[r2SCAN] Ca2TiIr3 [P63/mmc]: avg. Bader vol. (Ca) = 12.3 Å³, avg. Bader vol. (Ti) = 10.6 Å³, avg. Bader vol. (Ir) = 24.4 Å³
[r2SCAN] CaY3Se4 [I4/mmm]: DOS(EF) = 0.38 per eV per atom
[r2SCAN shifted to the HSE06 gap] Ba3Mo2O9 [R-3c]: direct optical absorption onset E_onset at 1 μm⁻¹ = 4.37 eV, calculated onset–gap separation (E_onset − E_gap) = 0.15 eV, direct optical absorption onset E_onset at 10 μm⁻¹ = 4.53 eV, α at 589 nm (direct transitions only) = 0.00 per μm, theoretical maximum power conversion efficiency of a 0.5 μm thick solar cell from direct absorption = 0.0 %
[r2SCAN] La2Rh2Sb [Immm]: ε2 at 0.5 eV excluding the intraband (Drude) term = 35, ε2 at 0.75 eV excluding the intraband (Drude) term = 14, ε2 at 1 eV excluding the intraband (Drude) term = 18, ε2 at 1.25 eV excluding the intraband (Drude) term = 21, ε2 at 1.5 eV excluding the intraband (Drude) term = 17, ε2 at 2 eV excluding the intraband (Drude) term = 18
[r2SCAN+rVV10] C8H20Cl4CuN2O4 [P21/c]: distance between the nearest hydrogen and oxygen atoms = 1.02 Å, distance between the nearest nitrogen and hydrogen atoms = 1.03 Å, distance between the nearest hydrogen and carbon atoms = 1.09 Å, distance between the nearest carbon and oxygen atoms = 1.23 Å, distance between the nearest hydrogen and chlorine atoms = 2.14 Å, distance between the nearest copper and chlorine atoms = 2.29 Å
[HSE06] Al2TiI4Br4 [C2/m]: calculated band gap = 2.94 eV
[r2SCAN] LaYAu4 [P4/mmm]: L* value = 73, color coordinate a* = 8, CIELAB b* = -2, chroma C* = 8
[r2SCAN] Rh2Ir9Pt [P4/mmm]: (ρλ)_max (worst transport axis) = 4.68 ×10⁻¹⁶ Ω m²
[r2SCAN] K3CaF6 [P21/c]: number of 3p electrons per potassium atom in filled states = 6.0, barycentre of the filled part of the K 3p band referenced to the Fermi energy = -9.43 eV, number of 2p electrons per fluorine atom in filled states = 5.7, barycentre of the filled part of the F 2p band referenced to the Fermi energy = -0.89 eV
[r2SCAN] Ti4FeZn3 [P4/mmm]: (ρλ)_max (worst transport axis) = 297 ×10⁻¹⁶ Ω m²
[r2SCAN shifted to the HSE06 gap] Sr2H3Cl [P-3m1]: n(0) = 1.92, optical dielectric constant = 3.68, refractive index at 589 nm = 1.99, long-wavelength birefringence = 0.065, double refraction for 589 nm light = 0.082, Abbe coefficient = 18
[r2SCAN+SOC] Co8N [Fm-3m]: μ_orb of N (spins ∥ a) = -0.003 μ_B